DFT results

formula & symmetry & system & theory & remark & result \\
\hline
the gas-phase reaction VCl3(OiPr) → VCl3 + OiPr & - & - & ωB97M-V//PBE0-D3(BJ) & not checked against measurements; unsure, as CCSD(T) disagrees & bond dissociation enthalpy, ΔH_298 308.9 kJ/mol; reaction Gibbs free energy at 298 K and 1 bar 255 kJ/mol; reaction Gibbs free energy at 500 K and 1 bar 216 kJ/mol; reaction Gibbs free energy at 700 K and 1 bar 177 kJ/mol \\
transition state of the gas-phase reaction MoH2Cp2 + Si(NH2)4 → MoH(NH2)Cp2 + SiH(NH2)3 & - & singlet path; second reactant: a molecular model of an amino group; surface modeled: silicon nitride & ωB97X-D3(BJ) & - & imaginary frequency ν‡ (absolute value) 237 cm^-1; molybdenum–silicon interatomic distance for the additional bond joining the reactants 3.18 Å; Mayer bond index of the additional Mo–Si bond joining the two reactants 0.15; q_Hirshfeld (first reactant fragment) 0.16 e \\
CO adsorbed on Si-terminated Mo5Si3(110) & - & - & optB88-vdW//rev-vdW-DF2 & the same calculation in rev-vdW-DF2 missed its lab check on binding energies & harmonic ΔG_ads at 200 °C, 10 Pa -0.46 eV; harmonic ΔG_ads at 300 °C, 10 Pa -0.23 eV; harmonic ΔG_ads at 400 °C, 10 Pa 0.00 eV \\
TiCp2 adsorbed on N/Ti-terminated TiN(100) & - & - & rev-vdW-DF2 & this method missed its lab check & formation energy (reference species: Ti(s), CH4(g), H2(g)) 9.66 eV \\
the aqueous cleavage of the Si-O bond of Si(OH)3-OAs(OH)2 (a cluster model of arsenic-doped oxide) by HF & - & 3 further explicit waters, etchant at 1 mol/L, associative path & r²SCAN-D4/SMD//B3LYP-D4 & this method missed its lab check & ΔG‡ at 25 °C (maximum rise in G from the reactants or any prior minimum) 40.7 kJ/mol; lg(k/s⁻¹) per bond from Eyring theory at 25 °C and c(etchant) = 1 mol/L 5.7 \\
rhodium & Fm-3m & adsorbed O* on the (111) facet, stepped (557) surface, unreconstructed, close-packed {100}-faceted steps, 13.1 Å terraces, O adsorbed every 8.0 Å along the step, coordinated to 2 step-edge Rh & RPBE on rescaled PBEsol geometries & not checked against measurements & relative energy ΔE with respect to the most favorable terrace site -0.27 eV \\
amorphous GeS2 & - & one Ar atom & transition-state theory on PBE0-D3(BJ) on r²SCAN+rVV10 geometries & not checked against measurements; a learned potential made the glass; uncertain by an order of magnitude or more; a real film may be far more permeable; in some cells the top is approximate, as no saddle converged, or what the saddle joins is unconfirmed, or the barrier is only a lower bound for its path & dilute-gas permeability at 25 °C (log10 of the value in mol/(m s Pa), median of 5 cells) -22.3; dilute-gas permeability at 200 °C (log10 of the value in mol/(m s Pa), median of 5 cells) -19.2; dilute-gas permeability at 400 °C (log10 of the value in mol/(m s Pa), median of 5 cells) -17.6 \\
InGaZnO4 (R3m) with [Zr_Ga] = 4.9×10²⁰ cm⁻³ (4% of all Ga sites) & - & gallium and zinc occupying different crystal layers, neutral dopant superlattice, r2SCAN cell parameters of the undoped host, SOC excluded & TASK on r²SCAN geometries & not checked against measurements & mean energy of the second-lowest Zr d level in the conduction band (above the valence band edge) 5.68 eV; bottom of the second-lowest Zr d level in the conduction band (above the valence band edge) 5.65 eV; top of the second-lowest Zr d level in the conduction band (above the valence band edge) 5.72 eV; filling of the second-lowest Zr d level in the conduction band 0.0 %; share on Zr of the second-lowest Zr d level in the conduction band 54 % \\
Re2Al & I4/mmm & randomly distributed Re vacancies, Re-site fraction 9%, overall site fraction 6.2/100 & LDA on PBEsol geometries & - & electronic density of states at the Fermi energy, N(EF) 0.51 states/(eV atom) \\
β-Si3N4(0001) slab carrying 6.0 OH and 6.0 NH surface groups per nm² & - & reaction O-H* + Hf(NMe2)4 → O-Hf(NMe2)3* + HNMe2 (Hf(NMe2)4 = tetrakis(dimethylamido)hafnium) at a full inhibitor layer of bis(dimethylamino)dimethylsilane (bound by SiMe2(NMe2)2 + H* → SiC4H12N* + C2H7N; 2.0 per nm²), 1.50 nm² supercell, gas pressure 10 Pa & transition-state theory on rev-vdW-DF2//r²SCAN+rVV10 & not checked against measurements; a higher saddle may lie on the way; from a constrained structure, not a true saddle; the slab has a lower form; with estimated vibrations & Arrhenius activation energy of the reaction from the adsorbed state at 250 °C 2.45 eV; base-10 logarithm of the unimolecular rate constant from the adsorbed state in s⁻¹ at 250 °C -11.2; log10 of the reaction probability at 250 °C -26.2 \\
the aqueous equilibrium [Ti(OH)(H2O)5]³⁺ ⇌ [TiO(H2O)5]²⁺ + H⁺ & - & - & ωB97M-V/SMD//B3LYP-D4 with 12 explicit outer waters & this method missed its lab check; the method's mean absolute error on like measurements is 1.6 log units & pKa (25 °C) -2.4; standard free energy of reaction (ΔG°_r, 25 °C) -13.7 kJ/mol \\
H diffusion toward the bulk at the Al-terminated Al3Ta(110) surface & - & 10.0 hydrogen adatoms per square nanometer (7 per cell), all left on the surface but the most weakly bound, which moves from its best surface site to its best buried site no deeper than 2.15 Å & RPBE on rescaled rev-vdW-DF2 geometries & not checked against measurements & energy barrier for the entire pathway, neglecting zero-point vibrational energy 0.92 eV \\
m-Hf0.5Zr0.5O2 (space group P21/c) with substitutional Gd at 12.5% and Si at 6.25% of cation sites plus charge-compensating vacancies at 3.12% of O sites & - & zero pressure, one Hf13Zr13Gd4Si2O62 SQS & r2SCAN & not checked against measurements & short lattice constant of the pseudocubic cell 5.221 Å; middle pseudocubic lattice parameter 5.240 Å; longest pseudocubic axis 5.324 Å \\
the gas-phase ion-pair formation e⁻ + MoBr(CO)3 → MoBr(CO)2⁻ + CO⁺ + e⁻ & - & - & ωB97M-V//ωB97X-D3(BJ) & not checked against measurements & thermochemical threshold at 0 K 13.57 eV \\
molybdenum disilicide & I4/mmm & C11b structure, uniaxial compression along [100], all other stress components relaxed & r2SCAN & - & frequency of the softest non-translational phonon mode in a small supercell under 8% compressive strain (negative values denote imaginary modes) 4.78 THz; frequency of the softest non-translational phonon mode in a small supercell under 10% compressive strain (negative values denote imaginary modes) 2.86 THz \\
the gas-phase abstraction MoOF4 + H → MoOF3 + HF & - & - & r²SCAN-D4//ωB97X-D3(BJ) & the same calculation in ωB97M-V missed its lab check on transition metals' reaction enthalpies & enthalpy change from reactants to products at 298 K -84.1 kJ/mol \\
dissociative ionization of gaseous BCl2(NSi2H6) to BCl2⁺ + NSi2H6 + 2e⁻ by electron impact & - & - & PBE0-D3(BJ)//ωB97X-D3(BJ) & not checked against measurements & thermochemical threshold at 0 K 13.10 eV \\
the gas-phase dissociation InF3(CO) → InF3 + CO & - & - & PBE0-D3(BJ)//ωB97X-D3(BJ) & not checked against measurements & dissociation energy at 0 K 0.49 eV \\
gaseous ScBr2(NH2) & - & name: amidodibromoscandium & PBE0-D3(BJ)//ωB97X-D3(BJ) & not checked against measurements & vertical ionisation energy (VIE) 9.96 eV; adiabatic ionisation energy 9.22 eV; vertical electron affinity (VEA) 1.05 eV; adiabatic electron affinity EA_ad 1.26 eV; vertical detachment energy of the anion 1.48 eV \\
4H-SiC & P63mc & Cl on C's site next to a vacancy of C, 4H polytype, charge +2, spin 1/2, on the quasi-cubic site of C and the quasi-cubic site of C, about C1 symmetry, nucleus: Si with 4 C at 1.88 to 1.89 Å, 6.25 Å from the atom with the most spin & HSE06 & the isotropic part lacks core polarization & weakest principal silicon-29 hyperfine coupling -13.4 MHz; intermediate-magnitude principal value of the ²⁹Si hyperfine tensor -13.5 MHz; ²⁹Si HF tensor principal value Aii (largest in magnitude) -20.6 MHz \\
α-Al2O3 & R-3c & interstitial Pd & HSE06 & a lower state may be missing; this method missed its lab check on levels & luminescence band width at room temperature for capture of a hole by the defect with charge 0 0.88 eV \\
hydrogen-terminated diamond (111) surface with one H on each surface C & - & band of the skeletal bend at Mo bonded to C, Cl and two O (mixed with the Mo-Cl stretch of Cl bonded to Mo; one mode per cell) at the reacting site after the step C-H* + MoO2Cl2 → C-MoO2Cl* + HCl, computational cell 0.9 nm² in area & PBEsol & not checked against measurements; the product may have lower forms; less sure, as it couples to atoms that were held; rough, from few k-points & infrared intensity per cell, sum of the two in-plane polarizations 0.3 km/mol \\
dissociation step *Ru(CH2CHCHCH2)(CO)2 → *Ru(CO)2 + *CH2CHCHCH2 on the (0001) facet of Ru & - & - & rev-vdW-DF2 & this method missed its lab check; the saddle has no imaginary mode on a rigid slab & transition-state energy relative to the adsorbed reactant 0.30 eV \\
(Zn, Hf)-codoped w-AlN with Zn on 4.17% and Hf on 4.17% of cation sites & - & unstressed single-domain crystal, disorder represented by a single Al44Zn2Hf2N48 quasirandom cell & r2SCAN & the same calculation in r2SCAN+rVV10 missed its lab check & piezoelectric strain coefficient d33 6.0 pm/V; piezoelectric strain coefficient d31 -2.4 pm/V; piezoelectric strain coefficient d15 -2.6 pm/V; substrate-clamped piezoelectric response d33,f along c 4.48 pm/V \\